| Formula | Space group | Case | Method | Migration barrier in all three directions [eV] |
|---|---|---|---|---|
| orthorhombic SnSr₂O₄ | #64 | O diffusion via vacancies, ion charge: -2, path: the easiest that leads in all three directions | r2SCAN on a learned potential's paths | 1.60 |
| orthorhombic NiMo₂B₂ | #71 | B diffusion via vacancies, path: the easiest that leads in all three directions | r2SCAN on a learned potential's paths | 5.70 |
| orthorhombic MgSeO₃ | #62 | Mg diffusion via vacancies, ion charge: 2, path: the easiest that leads in all three directions | r2SCAN on a learned potential's paths | 2.29 |
| WC-type NbN | - | N diffusion via vacancies, path: the easiest that leads in all three directions | r2SCAN on a learned potential's paths | 6.14 |
| tetragonal AlMg₂AgS₄ | #121 | Ag diffusion via vacancies, ion charge: 1, path: the easiest that leads in all three directions | r2SCAN on a learned potential's paths | 2.29 |
| hexagonal ScTe | #194 | Sc diffusion via vacancies, path: the easiest that leads in all three directions | r2SCAN on a learned potential's paths | 2.00 |
| V3Ni | Pm-3n | V migration by the vacancy mechanism, path: the easiest that leads in all three directions | r2SCAN on a learned potential's paths | 1.78 |
| benitoite-type SnBaSi₃O₉ | - | Ba diffusion via vacancies, ion charge: 2, path: the easiest that leads in all three directions | r2SCAN on a learned potential's paths | 3.23 |
| monoclinic Cu₂AgF₆ | #12 | Ag diffusion via vacancies, path: the easiest that leads in all three directions | r2SCAN on a learned potential's paths | 1.38 |
| monoclinic MnSiO₃ | #14 | Mn diffusion via vacancies, ion charge: 2, path: the easiest that leads in all three directions | r2SCAN+U on a learned potential's paths | 2.51 |
| orthorhombic Nb₂BaO₆ | #55 | interstitial Ba (Baᵢ) diffusion, ion charge: 2, path: the easiest that leads in all three directions | r2SCAN on a learned potential's paths | 3.71 |
| tetragonal Co₂NdB₂ | #139 | interstitial B (Bᵢ) diffusion, path: the easiest that leads in all three directions | r2SCAN on a learned potential's paths | 2.02 |
| inverse spinel Al₂NiO₄ | #74 | O diffusion via vacancies, ion charge: -2, path: the easiest that leads in all three directions | r2SCAN+U on a learned potential's paths | 0.87 |
| triclinic Nb₂Cu₃O₈ | #2 | Cu diffusion via vacancies, ion charge: 2, path: the easiest that leads in all three directions | r2SCAN on a learned potential's paths | 1.26 |
| orthorhombic Ti₅B₆ | #65 | B diffusion via vacancies, path: the easiest that leads in all three directions | r2SCAN on a learned potential's paths | 5.99 |
| monoclinic ordered Ga₀.₁₂₅Al₀.₈₇₅N | #8 | N diffusion via vacancies, ion charge: -3, path: the easiest that leads in all three directions | r2SCAN on a learned potential's paths | 3.38 |
| weberite-type TaY₃O₇ | #20 | Y diffusion via vacancies, ion charge: 3, path: the easiest that leads in all three directions | r2SCAN on a learned potential's paths | 2.49 |
| rhombohedral Sb₂Se₃ | - | Se diffusion via vacancies, ion charge: -2, path: the easiest that leads in all three directions | r2SCAN+rVV10 on a learned potential's paths | 1.52 |
| tetragonal Al₃Y₅C₄ | #127 | C diffusion via vacancies, path: the easiest that leads in all three directions | r2SCAN on a learned potential's paths | 3.65 |
| C54 TiSi₂ | - | Si diffusion via vacancies, path: the easiest that leads in all three directions | r2SCAN on a learned potential's paths | 0.74 |
| Ba3SrTa2O9 | P63/mmc | Ba migration by the vacancy mechanism, charge: 2, path: the easiest that leads in all three directions | r2SCAN on a learned potential's paths | 2.52 |
| tetragonal BaTiO3 | P4mm | O migration by the vacancy mechanism, charge: -2, path: the easiest that leads in all three directions | r2SCAN on a learned potential's paths | 0.74 |
| tetragonal Sc₅GeS₄ | #87 | interstitial S (Sᵢ) diffusion, path: the easiest that leads in all three directions | r2SCAN on a learned potential's paths | 0.50 |
| famatinite (Cu₃SbS₄) | - | Cu diffusion via vacancies, path: the easiest that leads in all three directions | r2SCAN on a learned potential's paths | 0.97 |
| Y₂C electride | - | Y diffusion via vacancies, path: the easiest that leads in all three directions | r2SCAN+rVV10 on a learned potential's paths | 2.72 |
| Zr3CoC | Cmcm | C migration by the vacancy mechanism, path: the easiest that leads in all three directions | r2SCAN on a learned potential's paths | 3.57 |
| orthorhombic Ca₃SiO | #74 | interstitial Ca (Caᵢ) diffusion, ion charge: 2, path: the easiest that leads in all three directions | r2SCAN on a learned potential's paths | 0.30 |
| D022 TaAl3 | I4/mmm | Al migration by the vacancy mechanism, path: the easiest that leads in all three directions | r2SCAN on a learned potential's paths | 1.39 |
| SrZnO2 | Pnma | Zn migration by the vacancy mechanism, charge: 2, path: the easiest that leads in all three directions | r2SCAN on a learned potential's paths | 4.15 |
| A-site-ordered Mn₂LaBaO₆ | - | O diffusion via vacancies, path: the easiest that leads in all three directions | r2SCAN+U on a learned potential's paths | 2.00 |
| cubic ordered Cd₀.₂₅Zn₀.₇₅Se | #215 | interstitial Se (Seᵢ) diffusion, path: the easiest that leads in all three directions | r2SCAN on a learned potential's paths | 0.30 |
| wurtzite-derived MoZn₃N₄ | - | Zn diffusion via vacancies, ion charge: 2, path: the easiest that leads in all three directions | r2SCAN on a learned potential's paths | 1.32 |